At the r2SCAN level, hexagonal Co2Li3H9 (P63/mmc) shows a mn* parallel to the (001) plane of 2.6 m₀ and an electron effective mass me* along the c direction of 0.85 m₀.
At the r2SCAN level, rhombohedral Al2PbSb2O7 (R32) shows a mn* parallel to the (001) plane of 0.60 m₀.
According to r2SCAN+rVV10, orthorhombic Y2CaTe4 (Imma) has an electron effective mass me* along the b direction of 0.26 m₀, an electron m* (∥ a) of 0.28 m₀ and an electron effective mass me* along the c direction of 1.9 m₀.
According to r2SCAN, triclinic AgOF (P-1) has a me* (18° from [111]) of 1.9 m₀, an electron effective mass at 27° from the a axis of 2.5 m₀ and a me* (26° from [01−1]) of 5.9 m₀.
At the r2SCAN+U+rVV10 level, monoclinic CrRbI3 (C2/c) shows an electron effective mass me* along the b direction of 2.2 m₀ and an electron effective mass at 2° from the a axis of 3.3 m₀.
According to r2SCAN+rVV10, tetragonal EuCs2Br2Cl2 (I4/mmm) has a mn* parallel to the (001) plane of 0.41 m₀ and an electron effective mass me* along the c direction of 1.2 m₀.
According to r2SCAN+rVV10, Ag2In2SiSe6 (Cc) has a me* (3° from [10−1]) of 0.16 m₀, a me* (3° from [101]) of 0.18 m₀ and an electron effective mass me* along the b direction of 0.19 m₀.
According to r2SCAN+rVV10, monoclinic BeTlRbBr4 (P21/m) has an electron effective mass me* along the b direction of 1.2 m₀, a me* (15° from [10−1]) of 1.8 m₀ and a me* (4° from [101]) of 2.3 m₀.
According to r2SCAN+rVV10, C18H4F4N4S4 (P-1) has an electron effective mass at 34° from the a axis of 2.2 m₀ and a me* (17° from [111]) of 5.1 m₀.
At the r2SCAN level, Li11Nb12O36 (P1) shows a me* (6° from [1−10]) of 1.8 m₀ and a me* (2° from [110]) of 8.4 m₀.
According to r2SCAN, trigonal Mo2AgTl3O8 (P-3m1) has a mn* parallel to the (001) plane of 2.0 m₀ and an electron effective mass me* along the c direction of 2.3 m₀.
At the r2SCAN+rVV10 level, CsCu2Sc3Te6 (C2/m) shows an electron effective mass at 6° from the a axis of 0.36 m₀, an electron effective mass me* along the b direction of 0.72 m₀ and an electron effective mass at 6° from the normal to the ab plane of 1.9 m₀.
At the r2SCAN+rVV10 level, monoclinic PTeS3 (P21/c) shows a me* (22° from [101]) of 0.60 m₀, a me* (8° from [10−1]) of 2.4 m₀ and an electron effective mass me* along the b direction of 4.5 m₀.
According to r2SCAN, rhombohedral Yb2C3N6 (R-3c) has a mn* parallel to the (001) plane of 38 m₀ and an electron effective mass me* along the c direction of 19 m₀.
At the r2SCAN level, rhombohedral Dy6TeO12 (R-3) shows a mn* parallel to the (001) plane of 0.77 m₀ and an electron effective mass me* along the c direction of 0.99 m₀.
At the r2SCAN level, tetragonal Mo2MgCaO8 (I-4m2) shows a mn* parallel to the (001) plane of 1.6 m₀ and an electron effective mass me* along the c direction of 1.3 m₀.
At the r2SCAN level, monoclinic EuNaBO3 (C2/m) shows an electron effective mass at 22° from the normal to the ab plane of 0.40 m₀, an electron effective mass me* along the b direction of 0.79 m₀ and a me* (8° from [10−1]) of 0.87 m₀.
At the r2SCAN+rVV10 level, C11H9N5O8 (Cc) shows an electron effective mass at 11° from the normal to the ab plane of 8.2 m₀, an electron effective mass me* along the b direction of 27 m₀ and an electron effective mass at 11° from the a axis of 34 m₀.
At the r2SCAN+U level, monoclinic V4Fe2O13 (P21/c) shows a conduction-band effective mass at 6° from the c axis of 4.3 m₀, an electron effective mass me* along the b direction of 17 m₀ and an electron effective mass m* along a direction tilted 6° from the reciprocal axis a* of 31 m₀.
At the r2SCAN+rVV10 level, trigonal PaGaLiCl6 (P-31c) shows a mn* parallel to the (001) plane of 35 m₀ and an electron effective mass me* along the c direction of 40 m₀.
According to r2SCAN, monoclinic LaVO2(IO3)4·H2O (P21) has an electron effective mass me* along the b direction of 15 m₀ and an electron effective mass at 9° from the a axis of 26 m₀.
At the r2SCAN level, orthorhombic TaSr2KO5 (Immm) shows an electron m* (∥ a) of 1.8 m₀, an electron effective mass me* along the c direction of 1.9 m₀ and an electron effective mass me* along the b direction of 3.4 m₀.
At the r2SCAN+rVV10 level, orthorhombic CuYCaTe3 (Cmcm) shows an electron m* (∥ a) of 0.30 m₀, an electron effective mass me* along the c direction of 1.1 m₀ and an electron effective mass me* along the b direction of 1.4 m₀.
According to r2SCAN, HoHS (P-6m2) has a mn* parallel to the (001) plane of 0.25 m₀ and an electron effective mass me* along the c direction of 0.53 m₀.
According to r2SCAN+rVV10, monoclinic BaSe2F10 (C2/c) has an electron effective mass at 3° from the a axis of 2.2 m₀, an electron effective mass me* along the b direction of 3.7 m₀ and an electron effective mass at 3° from the normal to the ab plane of 4.0 m₀.
At the r2SCAN+rVV10 level, C11H14N4O7 (P-1) shows an electron effective mass at 9° from the a axis of 7.2 m₀ and an electron effective mass m* along a direction tilted 19° from the reciprocal axis b* of 26 m₀.
At the r2SCAN+rVV10 level, triclinic C16H20CuN14 (P-1) shows a me* (4° from [101]) of 12 m₀.
At the r2SCAN level, tetragonal AlAgSiS4 (I-4) shows a mn* parallel to the (001) plane of 0.41 m₀ and an electron effective mass me* along the c direction of 0.52 m₀.
At the r2SCAN level, monoclinic LiAs (P21/c) shows an electron effective mass me* along the b direction of 0.41 m₀, an electron effective mass at 15° from the normal to the ab plane of 0.49 m₀ and an electron effective mass at 15° from the a axis of 1.4 m₀.
At the r2SCAN level, monoclinic TaInO4 shows a conduction-band effective mass at 41° from the c axis of 0.73 m₀, an electron effective mass me* along the b direction of 1.2 m₀ and an electron effective mass m* along a direction tilted 41° from the reciprocal axis a* of 2.4 m₀.
At the r2SCAN+rVV10 level, anti-CdCl2-type Cs2O shows a mn* parallel to the (001) plane of 0.37 m₀ and an electron effective mass me* along the c direction of 0.42 m₀.
At the r2SCAN level, orthorhombic ZnYCsO3 (Cmcm) shows an electron effective mass me* along the c direction of 0.38 m₀, an electron m* (∥ a) of 0.40 m₀ and an electron effective mass me* along the b direction of 0.41 m₀.